Task: estimate the PBE result for the (110) face of Pd$_2$B (space group #140).
Answer: surface energy γ 1.0 J/m^2

Q: What does PBEsol give for Si: silicon with 2 C and 1 F added, structure d6a6c4?
A: The net change in energy since the start is 0.20 eV.

Q: What does DD-r²SCANH with spin-orbit coupling give for SnGeO$_3$ (space group #148)?
A: The calculated electronic band gap is 3.5 eV.

Task: estimate the r2SCAN result for the (112) face of AcPt$_2$Ge$_2$ (space group #139).
Answer: work function φ 3.9 eV